carbon (C), isolated sheet, uniaxial strain of +1% in the sheet plane, transverse to the shortest primitive vector, no Poisson relaxation by rSCAN => work function 4.4 eV
In3Cu7 (space group #5), uniaxial [010] strain of -2% by GGA-PBE (remark: doubtful) => mean transverse strain 0.688 %
GeBi2Ga2Te7 (space group #164) by rVV10 => density 6.656 g/cm³, mean distance to the nearest neighbour 2.995 Å, lattice constant a 4.312 Å, lattice constant c 23.60 Å, mean distance from the Ga site to its 6 nearest neighbours 2.997 Å
NbScSi2 (space group #31), biaxial ε∥ = -1.2%, (010) plane by GGA-PBEsol => volume 16 Å³/atom